CsAuCdTe2 (Cmme) | r2SCAN+rVV10 | ΔE_f -0.69 eV per atom